First-principles data

When one impact of a neutral 35 eV Ar atom on GaN(0001), with three Cl for every four top Ga atoms (incident along the normal, aimed at a point 0.1 Å from the highest atom, which is Cl, on a line that passes 0.13 Å from Cl 2.1 Å above the top and 0.40 Å from Ga at the top, slab at 0 K, at the moment of the greatest force on the projectile) is calculated with PBEsol on r2SCAN geometries (remark: not checked against measurements; one trajectory, not a mean), the E_pot relative to the resting slab plus the isolated projectile is 17.56 eV.

When the reaction Zr(py)* + pyridine(g) → Zr(py)2* (py = pyridine) at a top Zr atom (originally bonded to 6 F; already out on the surface, 6.4 Å from its lattice site) on fluorinated monoclinic ZrO2(-111), with 18.0 F per nm² (in a rebuilt form of the surface, 1.33 nm² cell) is calculated with ωB97M-V//r2SCAN+rVV10 (remark: not checked against measurements; crowded by its periodic images; includes a rearrangement of the surface; the surface has many rebuilt forms, and lower ones may exist; the surface is metastable, as it has a lower form), the ΔE_rxn for the ligand-uptake step is -1.84 eV.

We ran r²SCAN on Ag migration by the vacancy mechanism in ScAl [Pm-3m] (on Sc's site, paired with a vacancy of Sc) (remark: not checked against measurements; the whole cell distorts, so it may depend on the cell's size; an upper bound; activation energies built on it missed their lab check) and found that its migration barrier in all three dimensions is 1.63 eV and its E_saddle,max (solute hops) − E_min (solute–vacancy pair) is 1.58 eV.

When W on In's site in InGaZnO4 [P2/m] (Ga and Zn ordered in rows, charge +2, spin 1/2, on the In site with 6 O at a mean 2.19 Å, about Ci symmetry, nucleus: W with 6 O at 1.92 to 2.04 Å, part of the defect and with the most spin) is calculated with HSE06 (remark: sensitive to the k-mesh), the Voronoi spin population of the atom is 0.763 electrons, the l = 0 projected spin population in the atom's PAW sphere is 0.065 electrons, the spin-up minus spin-down p occupation in the atom's PAW sphere is 0.002 electrons, the d-orbital spin population in the atom's PAW sphere is 0.735 electrons and the f-orbital spin population in the atom's PAW sphere is 0.001 electrons.

We ran rev-vdW-DF2 on the reaction of cyclopentadienylzirconium trichloride (ZrCpCl3*) with AlI2* to ZrCpCl2* + AlClI2* on Al-terminated D0_23 ZrAl3(110) (remark: this method puts whole depositions too far uphill) and found that its reaction energy for separately adsorbed reactants and products is -0.43 eV.

We ran TASK on interstitial H near the interface of Si3N4 on Si(001) (0.4 Å into the amorphous Si3N4 from interface 1, bonded to 1 N at charge +1, bonded to 1 Si at charge -1) (remark: one site in one model; its rebonding leaves an atom further out short of a bond; its depth differs with its charge; the same calculation in HSE06 missed its lab check) and found that its effective correlation energy U (negative for negative-U behavior), charge state 0 is -1.02 eV.

When an In atom (bonded to 6 O; 3.27 Å from the defect) at an O vacancy holding two H (charge +2; as one H on metal and a hydroxyl; the missing O was bonded to 2 In and 2 Ga; nearest metals Ga at 1.8 Å, In at 2.4 Å, Ga at 2.4 Å, In at 2.4 Å and Ga at 3.4 Å) in amorphous In-Ga oxide (In:Ga = 3:1) is calculated with r²SCAN (remark: not checked against measurements; a learned potential made the glass; without the cell's charged background, about 0.2 eV higher per unit of positive charge; with the core hole its sign may differ), the In 1s binding energy shift without final-state effects, relative to the In average in the defect-free film is 0.08 eV and the initial-state chemical shift of the In 1s XPS binding energy from the same atom's defect-free value is 0.15 eV.

We ran r2SCAN+rVV10//rev-vdW-DF2 on the reaction AlI3* → AlI2* + I* on Al/Ni-terminated NiAl(110) precovered with 3.7 (Cp) per nm² (1.64 nm² cell) (remark: the same calculation in rev-vdW-DF2 missed its lab check on clean surfaces' barriers; the barrier may be too high, as the path starts above the reactants' lowest state; the saddle has no imaginary mode on a rigid slab; it binds differently on the clean surface; the clean surface's cell may differ in width; the clean surface's value is doubtful) and found that its coverage-induced shift of the transition-state energy from its clean-surface value, both relative to the gas phase is 2.54 eV.

We ran r2SCAN+rVV10 on initially bare GaAs(110), after adsorbing 17.7 H per nm² (1.35 nm² cell) (remark: a rebuilt layer, which a real surface needn't reach) and found that its q_Ga from Bader analysis before modification, averaged over surface Ga that will bond to 1 added H is 0.70 e, its mean QTAIM (Bader) atomic charge of surface Ga in the modified surface, 1 added H attached is 0.87 e, its initial mean bond distance to back-bonded As neighbours, intact bonds, for surface Ga that takes up 1 added H is 2.438 angstrom and its ⟨d(Ga–As)⟩ of the intact back bonds after modification for surface Ga bonded to 1 of the added H atoms is 2.453 angstrom.

When gallium at the Σ3 (112)[1-10] symmetric tilt grain boundary in fcc aluminum (1 solute atom per 0.78 nm²) is calculated with RPBE (remark: only its sign in r2SCAN was checked against measurements), the Rice-Wang strengthening energy per solute atom (positive = strengthening, negative = embrittling), solute in its most stable site on either fracture surface is -0.33 eV.

When the ligand transfer F* + AlCl(CH3)2 → CH3* + AlFCl(CH3), which hands CH3 to a top Sr atom (originally bonded to 7 F) on SrF2(111) surface (lateral cell area of 1.29 nm²) is calculated with HSE06-D3(BJ)//r2SCAN+rVV10 (remark: r2SCAN+rVV10 missed its lab check on barriers; a higher saddle may lie on the way), the activation energy from the adsorbed state is 2.53 eV, the ETS relative to the separated reactants is 0.42 eV, the reverse barrier height referenced to the adsorbed products is 1.48 eV and the max_(i<j) (Ej − Ei) along the reaction path, including desorption is 3.29 eV.

When the aqueous Si(OH)3-OSi(OH)3 + H3PO4 reaction (Si–O cleavage, SiO2 cluster model) (with 2 extra explicit water molecules and 1 M etchant, via an associative route) is calculated with ωB97M-V/SMD//B3LYP-D4 (remark: this method missed its lab check), the ΔG(separated reactants → product complex) at 25 °C is 15.5 kJ/mol.

We ran r2SCAN on HSE06 geometries on the Zr_Si–Ge_Si complex in low quartz (silica) (charge -1, spin 1/2, about C1 symmetry, nucleus: O with 2 Si at 1.61 to 1.62 Å, 3.2 Å from the atom with the most spin) (remark: a lower, rearranged state exists) and found that its e²qQ/h for ¹⁷O is -5.51 MHz and its Voronoi spin population of the atom is 0.016 electrons.

When the Cr_i defect in germanium (at the measured lattice, charge +1, spin 5/2, about Td symmetry, nucleus: Ge with 4 Ge at 2.45 Å, 4.71 Å from the atom with the most spin, mean of 12 alike) is calculated with HSE06 (remark: the isotropic part lacks core polarization), the ⁷³Ge principal hyperfine coupling constant of smallest magnitude is -1.31 MHz, the germanium-73 hyperfine tensor eigenvalue with the middle absolute value is -1.35 MHz and the germanium-73 hyperfine interaction along the principal axis of strongest coupling is -1.48 MHz.

We ran DD-PBE0 on HSE06 geometries on the W_Hf–Ba_Hf complex in m-hafnia (charge -2, spin 1, about C1 symmetry, nucleus: O with 2 Hf at 2.05 to 2.07 Å and 1 W at 2.08 Å, 2.08 Å from the atom with the most spin) and found that its isotropic part of the ¹⁷O hyperfine tensor is 2.65 MHz, its anisotropic ¹⁷O hyperfine coupling constant b (A∥ = a + 2b) is 2.21 MHz, its e²qQ/h for ¹⁷O is -3.15 MHz and its Voronoi spin population of the atom is 0.071 electrons.

We ran DD-PBE0 on HSE06 geometries on the N_O–F_O complex in monoclinic zirconium dioxide (charge -1, spin 1/2, on the O site with 4 Zr at a mean 2.21 Å and the O site with 3 Zr at a mean 2.09 Å, about C1 symmetry, nucleus: O with 4 Zr at 2.14 to 2.30 Å, 2.14 Å from the atom with the most spin) and found that its isotropic part of the ¹⁷O hyperfine tensor is 0.45 MHz, its anisotropic ¹⁷O hyperfine coupling constant b (A∥ = a + 2b) is -6.36 MHz, its e²qQ/h for ¹⁷O is 0.31 MHz and its Voronoi spin population of the atom is 0.075 electrons.

We ran rev-vdW-DF2 on the reaction Mo(PhEt)2* → Mo(cyclo[C(CHCH3)CHCHCHCHCH])(PhEt)* + H* on Mo(321) precovered with 7.8 H per nm² (1.67 nm² cell, PhEt: ethylbenzene) and found that its breaking C-H bond distance at the TS is 1.68 angstrom, its magnitude of the TS imaginary frequency with the slab atoms held fixed is 736 cm-1, its net Bader charge on the adsorbate in the activated complex is -1.64 e and its ZPVE correction to the forward barrier height is -0.16 eV.

We ran r2SCAN with HSE06 band edges on Re on Ga's site in zinc-blende GaP [F-43m] (remark: a charge may not be stable) and found that its lower end of the stable charge-state range is -2 e.

When the reaction [ScF2(H2O)4]⁺(aq) ⇌ [ScF2(OH)(H2O)3](aq) + H⁺(aq) is calculated with r2SCAN-D4/SMD//B3LYP-D4 with 12 explicit outer waters (remark: the same calculation in ωB97M-V/SMD missed its lab check; the method's mean absolute error on like measurements is 2.6 log units), the negative base-10 logarithm of the acid dissociation constant at 25 °C is 8.9.

We ran HSE06 on near-interface Ga vacancy in a pseudomorphic Al0.5Ga0.5N/GaN(0001) heterostructure (3.5 Å into Al0.5Ga0.5N from interface 2, N-face GaN (000-1) / Al0.5Ga0.5N, 4-fold N coordination) (remark: one site in one model; the defect moves or rebonds away from this site) and found that its spin-only total magnetic moment of the supercell, charge state +3 is 0.00 Bohr magnetons and its shortest N-N distance across the vacancy in charge state +3 is 1.26 angstrom.

We ran HISS on N on O's site with added H near the interface of amorphous SiO2 on amorphous InGaZnO4 (1.1 Å into the amorphous InGaZnO4 from interface 2) (remark: one site in one model; includes a wider rearrangement of the stack; the passivant doesn't stay bonded at the defect; an unsure charge correction; not checked against measurements) and found that its E_bind of H (isolated-atom reference, positive = stable against loss of the atom), same charge +2 with and without the atom is 3.15 eV.

When antipolar o-Hf0.5Zr0.5O2 (Pbca) doped with 6.25 cat.% Al and with H on 3.12% of the anion sites (zero pressure, one Hf15Zr15Al2O62H2 SQS) is calculated with HSE06 on r2SCAN+rVV10 geometries (remark: not checked against measurements), the computed VBM–CBM gap (counting any defect levels) is 5.38 eV.

When the H_i–N_O complex in hexagonal lanthana [P-3m1] (charge -1, spin 1/2, on the O site with 6 La at a mean 2.73 Å, about C3v symmetry, nucleus: H with 1 N at 1.05 Å and 3 La at 2.38 Å, part of the defect and with the most spin) is calculated with r2SCAN on HSE06 geometries (remark: this charge is never the stable one), the isotropic ¹H HFCC a_iso is 5.37 MHz, the electron–nuclear dipolar coupling A_dip of ¹H (A∥ = A_iso + 2A_dip) is 10.1 MHz and the Voronoi spin population of the atom is 0.176 electrons.

When interstitial H near the interface of ZrO2/SiO2 on Si(001) (0.7 Å into the amorphous SiO2 from interface 2, the first interface of SiO2 with ZrO2, bonded to 1 O at charge +1, bonded to 2 Zr at charge -1) is calculated with HSE06 (remark: one site in one model; one charge is only metastable; the H stays a proton, with its electrons on the stack's own atoms; its depth differs with its charge; this method missed its lab check), the Et − Ev (0/-1), Si is -0.20 eV, the (0/-1) charge transition level below the CBM of Si is 1.33 eV, the (0/-1) charge transition level above the VBM of amorphous SiO2 is 3.32 eV, the thermodynamic transition level (0/-1), energy below the conduction band minimum of amorphous SiO2 is 4.15 eV, the (0/-1) charge transition level above the VBM of amorphous ZrO2 is 2.89 eV and the thermodynamic transition level (0/-1), energy below the conduction band minimum of amorphous ZrO2 is 2.17 eV.